DFT results

When triclinic RbSrCo2Br8 (P-1) is calculated with r²SCAN+U+rVV10 shifted to the HSE06 gap, the calculated absorption edge offset above E_g is 0.01 eV, the photon energy hν at the 10 per micron onset of direct absorption is 1.34 eV, the absorption coefficient at 589 nm from direct transitions is 5.9 per μm and the photovoltaic efficiency limit of a 0.5 μm film from direct optical transitions is 30.3 %.
When monoclinic MnCrO4 (C2/m) is calculated with r²SCAN+U shifted to the HSE06 gap, the calculated absorption edge offset above E_g is 0.17 eV, the photon energy hν at the 10 per micron onset of direct absorption is 2.52 eV, the absorption coefficient at 589 nm from direct transitions is 0.00 per μm and the photovoltaic efficiency limit of a 0.5 μm film from direct optical transitions is 13.6 %.
We ran r²SCAN+rVV10 shifted to the HSE06 gap on rhombohedral Bi2Po2S (R-3m) and found that its calculated absorption edge offset above E_g is 0.49 eV, its photon energy hν at the 10 per micron onset of direct absorption is 1.31 eV, its absorption coefficient at 589 nm from direct transitions is 75 per μm and its photovoltaic efficiency limit of a 0.5 μm film from direct optical transitions is 5.0 %.
We ran r²SCAN+U shifted to the HSE06 gap on KCeVWO6 (Cm) and found that its calculated absorption edge offset above E_g is 0.36 eV, its photon energy hν at the 10 per micron onset of direct absorption is 1.64 eV, its absorption coefficient at 589 nm from direct transitions is 61 per μm and its photovoltaic efficiency limit of a 0.5 μm film from direct optical transitions is 22.6 %.
When hexagonal WO3 (P6/mmm) is calculated with r²SCAN shifted to the HSE06 gap, the calculated absorption edge offset above E_g is 1.10 eV, the photon energy hν at the 10 per micron onset of direct absorption is 2.91 eV, the absorption coefficient at 589 nm from direct transitions is 0.00 per μm and the photovoltaic efficiency limit of a 0.5 μm film from direct optical transitions is 4.5 %.
We ran r²SCAN shifted to the HSE06 gap on monoclinic SrRuF6 (C2) and found that its calculated absorption edge offset above E_g is 0.01 eV, its photon energy hν at the 10 per micron onset of direct absorption is 6.11 eV, its absorption coefficient at 589 nm from direct transitions is 0.00 per μm and its photovoltaic efficiency limit of a 0.5 μm film from direct optical transitions is 2.7 %.
When orthorhombic Ga3PSe3 (Pmn2_1) is calculated with r²SCAN shifted to the HSE06 gap, the calculated absorption edge offset above E_g is 0.45 eV, the photon energy hν at the 10 per micron onset of direct absorption is 3.33 eV, the absorption coefficient at 589 nm from direct transitions is 0.97 per μm and the photovoltaic efficiency limit of a 0.5 μm film from direct optical transitions is 17.6 %.
When trigonal W3MoTe4Se4 (P3m1) is calculated with r²SCAN shifted to the HSE06 gap + SOC, the calculated absorption edge offset above E_g is 0.64 eV, the photon energy hν at the 10 per micron onset of direct absorption is 1.71 eV, the absorption coefficient at 589 nm from direct transitions is 23 per μm and the photovoltaic efficiency limit of a 0.5 μm film from direct optical transitions is 13.3 %.
When tetragonal BaAg2O4 (I4_1/a) is calculated with r²SCAN shifted to the HSE06 gap, the calculated absorption edge offset above E_g is 0.05 eV, the photon energy hν at the 10 per micron onset of direct absorption is 2.89 eV, the absorption coefficient at 589 nm from direct transitions is 0.00 per μm and the photovoltaic efficiency limit of a 0.5 μm film from direct optical transitions is 11.8 %.
We ran r²SCAN+rVV10 shifted to the HSE06 gap on hexagonal Ba3AsN (P6_3/mmc) and found that its calculated absorption edge offset above E_g is 0.23 eV, its photon energy hν at the 10 per micron onset of direct absorption is 2.07 eV, its absorption coefficient at 589 nm from direct transitions is 11 per μm and its photovoltaic efficiency limit of a 0.5 μm film from direct optical transitions is 24.4 %.
When monoclinic BaVO3 (Cm) is calculated with r²SCAN+U shifted to the HSE06 gap, the calculated absorption edge offset above E_g is 0.29 eV, the photon energy hν at the 10 per micron onset of direct absorption is 1.36 eV, the absorption coefficient at 589 nm from direct transitions is 28 per μm and the photovoltaic efficiency limit of a 0.5 μm film from direct optical transitions is 24.2 %.
When orthorhombic Ca5Si2As6 (Pbam) is calculated with r²SCAN shifted to the HSE06 gap, the calculated absorption edge offset above E_g is 0.39 eV, the photon energy hν at the 10 per micron onset of direct absorption is 2.09 eV, the absorption coefficient at 589 nm from direct transitions is 11 per μm and the photovoltaic efficiency limit of a 0.5 μm film from direct optical transitions is 8.0 %.
When Rb2CeSc2Se6 (C2/m) is calculated with r²SCAN+rVV10 shifted to the HSE06 gap, the calculated absorption edge offset above E_g is 0.40 eV, the photon energy hν at the 10 per micron onset of direct absorption is 2.53 eV, the absorption coefficient at 589 nm from direct transitions is 0.12 per μm and the photovoltaic efficiency limit of a 0.5 μm film from direct optical transitions is 14.0 %.
We ran r²SCAN shifted to the HSE06 gap on AcAl2AmO6 (P42/ncm) and found that its calculated absorption edge offset above E_g is 0.39 eV, its photon energy hν at the 10 per micron onset of direct absorption is 2.97 eV, its absorption coefficient at 589 nm from direct transitions is 0.00 per μm and its photovoltaic efficiency limit of a 0.5 μm film from direct optical transitions is 5.0 %.
When monoclinic Rb2SrSn2Te4 (C2/m) is calculated with r²SCAN+rVV10 shifted to the HSE06 gap, the calculated absorption edge offset above E_g is 0.22 eV, the photon energy hν at the 10 per micron onset of direct absorption is 1.66 eV, the absorption coefficient at 589 nm from direct transitions is 26 per μm and the photovoltaic efficiency limit of a 0.5 μm film from direct optical transitions is 27.2 %.
When 2H-AuAlO2 (P6_3/mmc) is calculated with r²SCAN shifted to the HSE06 gap, the calculated absorption edge offset above E_g is 0.86 eV, the photon energy hν at the 10 per micron onset of direct absorption is 2.72 eV, the absorption coefficient at 589 nm from direct transitions is 0.00 per μm and the photovoltaic efficiency limit of a 0.5 μm film from direct optical transitions is 6.1 %.